First-principles data

4H-silicon carbide, Fe(i) center, 4H structure, charge state +2, electron-phonon scattering not included, defect density 1e20 cm^-3
functional: r2SCAN + T-matrix and Boltzmann transport
remark: this method missed its lab check on dopants that give free carriers; the defect's scattering is probably a little low
lattice thermal conductivity perpendicular to the c axis at room temperature: 227 W/(m K)
lattice thermal conductivity along the c axis at room temperature: 198 W/(m K)

wurtzite BeO (P63mc), P on O's site, charge -1, no free-carrier scattering, 1e20 defects/cm³
functional: r2SCAN + T-matrix and Boltzmann transport
remark: this method missed its lab check on dopants that give free carriers; the defect's scattering is probably a little low; the change in the bonds probably reaches beyond the atoms calculated
lattice thermal conductivity perpendicular to the c axis at room temperature: 172 W/(m K)
lattice thermal conductivity along the c axis at room temperature: 183 W/(m K)

zinc-blende InAs (F-43m), Sc on In's site, neutral, 1e20 defects/cm³
functional: r2SCAN + T-matrix and Boltzmann transport
remark: this method missed its lab check; the host's gap nearly or wholly closes in this functional
LTC at room temperature with a 20 nm boundary MFP: 2.84 W/(m K)
LTC at room temperature with a 100 nm boundary MFP: 5.62 W/(m K)
LTC at room temperature with a 1000 nm boundary MFP: 10.2 W/(m K)

aluminum nitride, Mn(i) center, +1 charge state, excluding phonon scattering by free carriers, isotropic average
functional: PBEsol (partly with r2SCAN force constants) + T-matrix and Boltzmann transport
remark: the same calculation in r2SCAN missed its lab check on dopants that give free carriers; the defect's scattering is probably a little low
phononic thermal conductivity at room temperature with 1 × 10¹⁷ defects per cubic centimeter: 312 W/(m K)
κL at room temperature with 1 × 10¹⁸ defects/cm³: 309 W/(m K)
κph (T = 300 K, n_def = 1 × 10¹⁹ cm⁻³): 281 W/(m K)
κph (T = 300 K, N_def = 1 × 10²⁰ cm⁻³): 167 W/(m K)
κ_lat(300 K) at a defect concentration of 1×10²¹ cm⁻³: 54.1 W/(m K)

silicon, N(Si) center, charge state +1, free-carrier scattering neglected
functional: HSE06 (partly with r2SCAN force constants) + T-matrix and Boltzmann transport
remark: the same calculation in r2SCAN missed its lab check on dopants that give free carriers
phononic thermal conductivity at room temperature with 1 × 10¹⁷ defects per cubic centimeter: 174 W/(m K)
κL at room temperature with 1 × 10¹⁸ defects/cm³: 173 W/(m K)
κph (T = 300 K, n_def = 1 × 10¹⁹ cm⁻³): 165 W/(m K)
κph (T = 300 K, N_def = 1 × 10²⁰ cm⁻³): 129 W/(m K)
κ_lat(300 K) at a defect concentration of 1×10²¹ cm⁻³: 74.8 W/(m K)

rutile tin dioxide (#136), Sc(Sn) center, charge state -1, free-carrier scattering neglected, defect concentration 1 × 10²⁰ cm⁻³
functional: HSE06 (partly with r2SCAN force constants) + T-matrix and Boltzmann transport
remark: the same calculation in r2SCAN missed its lab check on dopants that give free carriers; the defect's scattering is probably a little low
lattice thermal conductivity perpendicular to the c axis at room temperature: 37.2 W/(m K)
lattice thermal conductivity along the c axis at room temperature: 53.3 W/(m K)

beta-silicon nitride, As(N) center, defect conc. 1E20/cm3, charge-neutral, N site (Wyckoff 6h), off-center As in the optimized geometry
functional: r2SCAN + T-matrix and Boltzmann transport
remark: this method missed its lab check; may not be converged in the phonon mesh; this method makes the pure crystal's conductivity far too high
lattice thermal conductivity perpendicular to the c axis at room temperature: 58.7 W/(m K)
lattice thermal conductivity along the c axis at room temperature: 103 W/(m K)

α-alumina (#167), La(Al) center, neutral, La relaxed off-center, defect concentration 1 × 10²⁰ cm⁻³
functional: PBEsol (partly with r2SCAN force constants) + T-matrix and Boltzmann transport
remark: the same calculation in r2SCAN missed its lab check; may not be converged in the phonon mesh
lattice thermal conductivity perpendicular to the c axis at room temperature: 24.5 W/(m K)
lattice thermal conductivity along the c axis at room temperature: 24.9 W/(m K)

cubic indium oxide, oxygen vacancies, charge state q = 0
functional: PBEsol (partly with r2SCAN force constants) + T-matrix and Boltzmann transport
remark: the same calculation in r2SCAN missed its lab check; a lower structure may have been missed; this charge state may not be the stable one
phononic thermal conductivity at room temperature with 1 × 10¹⁷ defects per cubic centimeter: 12.8 W/(m K)
κL at room temperature with 1 × 10¹⁸ defects/cm³: 12.7 W/(m K)
κph (T = 300 K, n_def = 1 × 10¹⁹ cm⁻³): 12.0 W/(m K)
κph (T = 300 K, N_def = 1 × 10²⁰ cm⁻³): 8.94 W/(m K)
κ_lat(300 K) at a defect concentration of 1×10²¹ cm⁻³: 4.79 W/(m K)

cubic boron arsenide, P(B) center, +1 charge state with 1 unpaired e⁻, excluding scattering by free carriers
functional: HSE06 (partly with r2SCAN force constants) + T-matrix and Boltzmann transport
remark: the same calculation in r2SCAN missed its lab check on dopants that give free carriers; leaves out scattering by the defect's spin or reorientation; rough, as it's largely extrapolated to long waves; rough, as its electronic state depends on the k-points
κ_lat(300 K) at a defect concentration of 1×10²¹ cm⁻³: 28.5 W/(m K)

magnesium oxide, Pt(Mg) center, charge state +2, free-carrier scattering neglected, defect concentration 1 × 10²⁰ cm⁻³
functional: r2SCAN + T-matrix and Boltzmann transport
remark: this method missed its lab check on dopants that give free carriers; the defect's scattering is probably a little low
LTC at room temperature with a 20 nm boundary MFP: 15.9 W/(m K)
LTC at room temperature with a 100 nm boundary MFP: 23.3 W/(m K)
LTC at room temperature with a 1000 nm boundary MFP: 29.4 W/(m K)

zinc blende GeSi, Pd(Ge) center, ordered approximant, 1×10²⁶ neutral defects/m³
functional: PBEsol (partly with r2SCAN force constants) + T-matrix and Boltzmann transport
remark: the same calculation in r2SCAN missed its lab check; rough, as its electronic state depends on the k-points; the real, disordered material conducts heat much less well; the force constants are rough
phonon thermal conductivity at room temperature with the defect's mass mismatch but unchanged force constants: 84.8 W/(m K)
LTC at room temperature with the defect modelled solely by changes in interatomic force constants: 25.4 W/(m K)